DFT results

formula & symmetry & system & method & remark & result \\
\hline
rhombohedral ordered Hf$_{0.25}$Zr$_{0.75}$S$_2$ & R$\bar{3}$m, No. 166 & - & rev-vdW-DF2 & - & hole conductivity effective mass (directional harmonic mean) 0.746 m_0 \\
trigonal Ca$_2$SnTe$_3$ & P$\bar{3}$m1, No. 164 & - & MS1 & - & hole conductivity effective mass (directional harmonic mean) 0.361 m_0 \\
CaMgSbI & R-3m & sheet, 2 layers & rMS-RPBEl & - & hole conductivity effective mass (directional harmonic mean) 0.316 m_0 \\
WMo2STe5 & Cm & - & r2SCAN+rVV10 & - & hole conductivity effective mass (directional harmonic mean) 1.272 m_0 \\
tetragonal K$_2$AuBr$_5$ & I4mm, No. 107 & - & DFT-PBEsol & - & hole conductivity effective mass (directional harmonic mean) 0.323 m_0 \\
triclinic Li$_5$CuO$_4$ & P$\bar{1}$, No. 2 & - & r2SCAN+D3(BJ) & doubtful & hole conductivity effective mass (directional harmonic mean) 2.315 m_0 \\
orthorhombic BSe & Fmm2, No. 42 & 2D slab, 2 layers thick & revTPSS & doubtful: the result may owe much to the strain of another method's geometry & hole conductivity effective mass (directional harmonic mean) 5.875 m_0 \\
NbCoGe & F-43m & - & r2SCAN+rVV10 & doubtful & hole conductivity effective mass (directional harmonic mean) 1.172 m_0 \\
monoclinic Sr$_2$CaIn$_2$As$_4$ & C2/m, No. 12 & - & MS1 & - & hole conductivity effective mass (directional harmonic mean) 0.251 m_0 \\
monoclinic Rb$_2$TeO$_2$F$_4$ & C2/m, No. 12 & - & DFT-PBEsol & doubtful & hole conductivity effective mass (directional harmonic mean) 4.362 m_0 \\
orthorhombic K$_3$AgH$_4$ & Imm2, No. 44 & - & DFT-PBEsol & doubtful & hole conductivity effective mass (directional harmonic mean) 1.373 m_0 \\
monoclinic YBiMo$_2$N$_6$ & C2/c, No. 15 & - & DFT-PBEsol & - & hole conductivity effective mass (directional harmonic mean) 0.864 m_0; median energy of optical transitions 4.258 eV; mixing energy relative to YMoN$_3$ and BiMoN$_3$ in the C2/c structure -7.881 meV atom⁻¹ \\